DFT results

orthorhombic I3Tl (space group Pnma) by r2SCAN+rVV10 -> second-order elastic constant C11 26.6 GPa, second-order elastic constant C12 11.8 GPa, second-order elastic constant C13 13.6 GPa, second-order elastic constant C22 23.1 GPa, second-order elastic constant C23 13.1 GPa, second-order elastic constant C33 19.5 GPa
monoclinic Ag2CO3 (space group C2/c) by r2SCAN -> splitting of the top two valence bands 0.00 eV
monoclinic AuCl2HK4 (space group P2/m) by r2SCAN+rVV10 -> K–Cl nearest-neighbor distance 3.05 angstrom, K–H nearest-neighbor distance 3.05 angstrom, K–Au nearest-neighbor distance 3.18 angstrom
orthorhombic AsAu2Ba6 (space group Pnnm) by r2SCAN -> orbital-resolved DOS at EF for Ba 5d (eV⁻¹ per Ba atom) 0.80, orbital-resolved DOS at EF for Au 5d (eV⁻¹ per Au atom) 0.020, orbital-resolved DOS at EF for As 4s (eV⁻¹ per As atom) 0.018, orbital-resolved DOS at EF for As 4p (eV⁻¹ per As atom) 0.33